DFT results

FeSi-type RuSi in P2_13, interstitial Li; HSE06 (remark: this charge state isn't settled); distance from the Li atom to its nearest neighbour, Si (charge -1) 2.04 Å